Calculated properties

C8H13BaCoNO10 (P-1, no. 2) / r2SCAN+U+rVV10 / quadrupole coupling size (Co): 77.2 MHz / highest NQR line (Co): 16.5 MHz / field gradient Vzz (N): -10.2 ×10²¹ V/m² / field gradient's asymmetry (N): 0.03 / quadrupole coupling size (N): 5.06 MHz / highest NQR line (N): 3.83 MHz